DFT results

Within PBE+D3, an isolated sheet of InBiBr₆ is found to have an electron affinity (EA) of 4.42 eV.

An isolated sheet of Sb₂S₃ (space group R3̄m) (3 layers) was studied in r2SCAN+rVV10, where its electron affinity (EA) equals 5.11 eV.

The (100) surface of ZrO2 (space group Pca21) (5.3 Å film) was studied in HSE06@PBE, where its electron affinity (EA) equals 2.91 eV. Experimentally, ZrO2 (phase not stated) has an electron affinity of 2.5 eV.

Within TPSS, the (110) cubic AlP surface (15.6 Å film) is found to have an electron affinity (EA) of 4.45 eV.

Within DFT (PBEsol), the (101̄0) InAlO₃ surface (space group P6₃/mmc) (11.3 Å film) is found to have an electron affinity (EA) of 4.28 eV.

the (112̄0) CsRbI₂ surface (space group R3̄m) (13.5 Å film) was studied in DFT (PBE), where its electron affinity (EA) equals 1.78 eV.

the (001) rock-salt MgO surface (12.6 Å film) was studied in PBE+D3, where its electron affinity (EA) equals 1.02 eV. In experiments on MgO (Fm-3m), the electron affinity is 1.2 eV.

The (100) surface of GaAl2NP2 (space group I-4m2) (3.7 Å film) was studied in DFT (PBE), where its electron affinity (EA) equals 3.63 eV.

The (110) surface of AlN (space group Fm-3m) (11.5 Å film) was studied in PBE0@PBE, where its electron affinity (EA) equals 2.75 eV. Experimentally, AlN (P63mc) has an electron affinity of 1.9 eV.

The (001) surface of AlTaO4 (space group C2/m) (6.2 Å film) was studied in DFT (PBEsol), where its electron affinity (EA) equals 2.58 eV.

the (010) SnMgO₂ surface (space group P2₁/m) (3.5 Å film) was studied in DFT (r2SCAN), where its electron affinity (EA) equals 2.74 eV.

the (112̄0) Zn₂STe surface (space group P3m1) (8.1 Å film) was studied in DFT (PBE), where its electron affinity (EA) equals 3.41 eV.

Within DFT (PBEsol), the (11-20) surface of GaBSb2 (space group P3m1) (7.9 Å film) is found to have an electron affinity (EA) of 4.26 eV.

Within DFT (LDA), the (010) surface of SnHfS3 (space group Pnma) (5.5 Å film) is found to have an electron affinity (EA) of 4.39 eV.

The (11-20) surface of In2GaAlSb4 (space group R3m) (11.4 Å film) was studied in DFT (PBE), where its electron affinity (EA) equals 4.05 eV.

Within DFT (PBEsol), the (001) gamma-SnF₂ surface (6.1 Å film) is found to have an electron affinity (EA) of 2.75 eV.

Within DFT (LDA), a sheet of AgNO2 (space group Imm2) (1 layer) is found to have an electron affinity (EA) of 5.88 eV.

the (112̄0) Ga₃AlN₄ surface (space group P3m1) (6.4 Å film) was studied in WC, where its electron affinity (EA) equals 3.98 eV.

the (010) HfZrO₄ surface (space group Pc) (5.3 Å film) was studied in DFT (PBE), where its electron affinity (EA) equals 3.27 eV.

The (110) surface of zinc-blende GaP (space group F-43m) (9.6 Å film) was studied in DFT (PBEsol), where its electron affinity (EA) equals 4.46 eV. Experimentally, the (110) surface of GaP (F-43m) has an electron affinity of 3.45 eV (single crystal, (110) face, cleaved surface, approximate preliminary value, photoemission).

Within DFT (r2SCAN), the (010) Nb₂O₅ surface (space group Pmmn) (19.3 Å film) is found to have an electron affinity (EA) of 4.43 eV. As measured, Nb2O5 (phase not stated) has an electron affinity of 4.33 eV.

Within rVV10, the (001) surface of rock-salt CsCl (space group Fm-3m) (3.5 Å film) is found to have an electron affinity (EA) of 1.46 eV.

Within DFT (r2SCAN), the (100) Mg₂Cd₂HgTeSe₄ surface (space group C2) (9.7 Å film) is found to have an electron affinity (EA) of 4.53 eV.

Within DFT (PBE), the (11-20) surface of La2FeAlO6 (space group R-3) (11.1 Å film) (remark: not the ground state) is found to have an electron affinity (EA) of 4.47 eV.

Within HSEsol, the (110) chalcopyrite CuInSe₂ surface (space group I4̄2d) (8.3 Å film) is found to have an electron affinity (EA) of 4.35 eV. When CuInSe2 (chalcopyrite, I-42d) is measured, the electron affinity is 4.7 eV.

the (110) InSb-I surface (9.4 Å film) was studied in DFT (PBE), where its electron affinity (EA) equals 3.87 eV. When the (110) surface of InSb (F-43m) is measured, the electron affinity is 4.59 eV (single crystal, (110) face, photoelectric threshold minus gap).

Within DFT (PBEsol), the (110) TiO₂-B surface (3.6 Å film) is found to have an electron affinity (EA) of 4.34 eV. In experiments on TiO2 (phase not stated), the electron affinity is 4.8 eV (single crystal, (110) face, derived from measured work function minus bulk Fermi level depth, UPS and conductivity).

A (010)-oriented film of GaAl₂As₃ (about 12 Å thick ({110} on the underlying cubic axes), with P for the outermost As) was studied in revPBE, where its electron affinity (EA) equals 4.08 eV.

Within DFT (LDA), the (0001) α-Al₂O₃ surface (space group R3̄c) (4.3 Å film) is found to have an electron affinity (EA) of 2.46 eV. As measured, Al2O3 (phase not stated) has an electron affinity of 1.35 eV.

The (11-20) surface of ferroelectric LiNbO3 (space group R3c) (5.1 Å film) was studied in DFT (PBEsol), where its electron affinity (EA) equals 2.78 eV. In the lab, LiNbO3 (R3c) shows an electron affinity of 1.5 eV.

The (11-20) surface of HgCdSeTe (space group R3m) (4.6 Å film) was studied in SCAN, where its electron affinity (EA) equals 3.84 eV.

Within HSE06@PBE, an isolated sheet of alpha-MoO₃ (space group Pnma) (1 layer) is found to have an electron affinity (EA) of 6.33 eV. In experiments on MoO3 (Pnma), the electron affinity is 6.4 eV.